We ran r²SCAN on Cu₂ZnSnS₃Se [C2] and found that its formation enthalpy is -0.55 eV per atom.